Calculated properties

Q: What does LAK + Landauer transport give for the Σ67 (337)[1-10] symmetric tilt grain boundary in rock-salt HfN (remark: the same calculation in r2SCAN missed its lab check on pure metals' clean boundaries)?
A: The RA product is 2.37 fΩ m², the mean electron reflection probability is 72.9 % and the areal Landauer conductance is 0.3080 ×10¹⁵ S/m².

Task: estimate the PBEsol + Landauer transport result for the (32-52) twin boundary in WC-type TaN (remark: the same calculation in r2SCAN missed its lab check on pure metals' clean boundaries; sensitive to the cell, as the crystal has few channels).
Answer: RA product 25.6 fΩ m², mean electron reflection probability 53.0 % and areal Landauer conductance 0.02067 ×10¹⁵ S/m²